First-principles data

formula; system; functional; remark; result
a-SiO2 (4.1 OH/nm²); "reaction O-H* + Hf(OiPr)4 → O-Hf(OiPr)3* + iPrOH (Hf(OiPr)4 = tetraisopropoxohafnium) at a full inhibitor layer of bis(dimethylamino)dimethylsilane (bound by SiMe2(NMe2)2 + H* → SiC4H12N* + C2H7N; 2.1 per nm²), 1.45 nm² cell, gas at 10 Pa"; transition-state theory on rev-vdW-DF2//r2SCAN+rVV10; "not checked against measurements; an unconfirmed saddle; one patch of a glass that a learned potential made; the slab has a lower form; with estimated vibrations"; "Arrhenius activation energy for reaction from the adsorbed state (250 °C) 0.99 eV; base-10 logarithm of the unimolecular rate constant from the adsorbed state in s⁻¹ at 250 °C 3.6; log10 k_r (reverse reaction, k_r in s⁻¹) at 250 °C 7.0; log10 of the reaction probability per surface collision at 250 °C -10.1"
bare Ru(0001); "reaction Ru(tmm)(CO)3 → Ru(tmm)(CO)2* + CO* (Ru(tmm)(CO)3 = tricarbonyl(trimethylenemethane)ruthenium) at a full inhibitor layer of benzenethiol (bound by PhSH → C6H5* + S* + ½ H2; 1.9 per nm²), less one molecule per cell,, 1.57 nm² cell, gas at 10 Pa"; transition-state theory on rev-vdW-DF2//r2SCAN+rVV10; "not checked against measurements; from a constrained structure, not a true saddle; with estimated vibrations"; "Arrhenius activation energy for reaction from the adsorbed state (250 °C) 0.29 eV; base-10 logarithm of the unimolecular rate constant from the adsorbed state in s⁻¹ at 250 °C 10.3; log10 k_r (reverse reaction, k_r in s⁻¹) at 250 °C 8.9; log10 of the gross forward rate per site in s⁻¹ at 250 °C, not corrected for the reverse reaction 4.2"
beta-Si3N4 (0001) with 6.0 OH and 6.0 NH groups per nm²; reaction O-H* + Mo(cht)(CO)3 → O-Mo(CO)3(cht·H)* (Mo(cht)(CO)3 = tricarbonyl(cycloheptatriene)molybdenum), 1.50 nm² cell, gas at 10 Pa; transition-state theory on HSE06-D3(BJ)//r2SCAN+rVV10; "r2SCAN+rVV10 missed its lab check on sticking probabilities; the slab has a lower form; with estimated vibrations"; "Arrhenius activation energy for reaction from the adsorbed state (250 °C) 1.27 eV; base-10 logarithm of the unimolecular rate constant from the adsorbed state in s⁻¹ at 250 °C -0.6; log10 k_r (reverse reaction, k_r in s⁻¹) at 250 °C 2.7; log10 of the gross forward rate per site in s⁻¹ at 250 °C, not corrected for the reverse reaction -7.7"